{"compound": "KNbO₃", "space_group": "Amm2, orthorhombic", "system": "at p = 5 GPa", "method": "RS-DDH", "computed energy band gap [eV]": 3.57}
{"compound": "Li₂SiF₆", "space_group": "P321, trigonal", "method": "PBEsol", "computed energy band gap [eV]": 8.31}
{"compound": "MnPtO4", "space_group": "C2/m", "method": "HSE06", "computed energy band gap [eV]": 2.18}
{"compound": "InGa₂", "space_group": "I4/mmm, tetragonal", "system": "+3% strain along the [100] axis, no transverse cell relaxation", "method": "HSE06", "computed energy band gap [eV]": 0.00}
{"compound": "ordered Sn₀.₈Ge₀.₂Te", "space_group": "I4, tetragonal", "method": "HSE06", "computed energy band gap [eV]": 0.72}
{"compound": "Zn4As", "space_group": "Pm-3m", "method": "PBEsol", "computed energy band gap [eV]": 0.00}
{"compound": "C2H6IBi", "space_group": "Pbca", "method": "HSE06+D3", "computed energy band gap [eV]": 3.57}
{"compound": "gamma-U", "method": "LDA", "computed energy band gap [eV]": 0.00, "measured": "band gap 0 eV (γ (bcc), a metal, no gap)"}
{"compound": "Al4Zr2C5", "space_group": "R-3m", "system": "+0.5% uniaxial strain along [1-100]", "method": "LDA", "computed energy band gap [eV]": 0.00}
{"compound": "In₂Sc₃AlN₆", "space_group": "Pm, monoclinic", "method": "LMBJ", "computed energy band gap [eV]": 2.23}
{"compound": "VPt₂S₂Se₄", "space_group": "P3m1, trigonal", "system": "in the ferromagnetic phase", "method": "HSE06+D3(BJ)", "computed energy band gap [eV]": 0.00}
{"compound": "MgHf₂Pt₄Zn", "space_group": "R3̄m, rhombohedral", "system": "+2.4% strain along the [0001] axis, no transverse cell relaxation", "method": "rev-vdW-DF2", "computed energy band gap [eV]": 0.00}
{"compound": "NaC9H7O7", "space_group": "P-1", "system": "-1.5% uniaxial strain along [001], other dimensions held", "method": "DD-r2SCANH", "computed energy band gap [eV]": 6.17}
{"compound": "Co₂NiSn", "space_group": "P4/mmm, tetragonal", "method": "HSE06", "remark": "doubtful: it relaxed to a cell whose proportions differ from the given one's by over 8%", "computed energy band gap [eV]": 0.00}
{"compound": "Sr₄MgZn₃Ge₄", "space_group": "Imm2, orthorhombic", "method": "AM05", "computed energy band gap [eV]": 0.00}
{"compound": "MgZnPb₂P₄O₁₆", "space_group": "C2/m, monoclinic", "system": "same cell size and shape as MgZnSn₂P₄O₁₆", "method": "r2SCAN", "computed energy band gap [eV]": 1.66}